DFT results

Ti(CH3CH(CH3)O)3(CH3C(CH3)O) adsorbed on Si-terminated C49-TiSi2(021) (axes a < c < b) by rev-vdW-DF2 → closest Ti(ads)–Si(surf) contact 2.70 Å, shortest adsorbate-surface Ti-Ti bond length 3.30 Å, closest O(ads)–Si(surf) contact 1.80 Å, closest C(ads)–Si(surf) contact 1.95 Å, closest O(ads)–Ti(surf) contact 2.10 Å, largest C-C bond length inside the adsorbate 1.52 Å